compound  space group  functional  remark  mixing energy relative to Sc3InGa2N6 and Y3InGa2N6 in the Cm structure [meV/atom]
Y2ScInGa2N6  Cm  DFT-r2SCAN  doubtful: the cell and its end members may not have kept one structure  19.61